Simulation summary

HISS predicts that V_Ga close to the interface of amorphous HfO2 deposited on amorphous InGaZnO4 (d_int = 1.0 Å (in a-InGaZnO4, from interface #1)) (remark: one site in one model; a metastable level in HSE06; includes a wider rearrangement of the stack; an unsure charge correction; a broken-symmetry spin state; the same calculation in HSE06 missed its lab check) has a transition level above valence band of amorphous InGaZnO4 (+4/+3) of 1.86 eV, a transition level above valence band of amorphous InGaZnO4 (+2/+1) of 2.05 eV and a transition level above valence band of amorphous InGaZnO4 (+1/0) of 1.25 eV.
HSE06 gives Zn substituting for Si near the a-SiO2/a-InGaZnO4 interface (1.1 Å from interface 1 in a-SiO2, coordinated by 4 O) (remark: one site in one model; a metastable level; includes a wider rearrangement of the stack; not converged with the cell's size; this method missed its lab check) a transition level above valence band of amorphous InGaZnO4 (-1/-2) of 1.24 eV, a transition level below conduction band of amorphous InGaZnO4 (-1/-2) of 1.39 eV, a transition level above valence band of amorphous SiO2 (-1/-2) of 1.69 eV and a transition level below conduction band of amorphous SiO2 (-1/-2) of 5.78 eV.
HISS predicts that silicon on the aluminum site with added hydrogen near the interface of a-Al2O3 on a-InGaZnO4 (d_int = 0.9 Å (in a-Al2O3, from interface #1)) (remark: one site in one model; one charge is only metastable; the passivant doesn't stay bonded at the defect; the same calculation in HSE06 missed its lab check) has a transition level above valence band of amorphous InGaZnO4 (+2/+1) of 6.42 eV and a transition level above valence band of amorphous InGaZnO4 (+2/0) of 4.22 eV.